At the MVS level, TiMnFePt (Pmmm) (+1.2% strain applied along the [001] axis) (remark: doubtful) shows a net magnetization of 1.22 Bohr magnetons per atom.
According to BEEF-vdW, RuNb3C2N2 (P3m1) has a density of states N(E) averaged over approximately E_F ± 0.2 eV of 0.470 states/eV per atom.
At the TM level, Li2ThBi2 (P-3m1) (at 1 GPa) shows a V/N of 26.8 Å³/atom.
According to DFT (LDA), copper germanide (Pm-3m) has a density of states N(E) averaged over approximately E_F ± 0.2 eV of 0.310 states/eV per atom and a mean carrier speed at the Fermi energy of 9.911 10⁵ m/s.
At the HLE17 level, PdCrS4 (P2/m) shows a net magnetization of 0.40 Bohr magnetons per atom.
According to HSE03, FeAu2In (Pmmm) has a V/N of 17.6 Å³/atom.
At the MS1 level, Sr2NiO4 (Fd-3m) shows a net magnetization of 0.29 Bohr magnetons per atom.
At the DFT (PBEsol) level, Mg6Te5Se (C2/m) shows an arithmetic mean of the Voigt and Reuss shear moduli of 34.32 GPa, a polycrystalline Young's modulus (Hill) of 84.40 GPa, a polycrystalline Poisson's ratio ν (Hill average) of 0.230, a v_L (polycrystal) of 4.509 km/s and a polycrystalline transverse sound velocity of 2.671 km/s.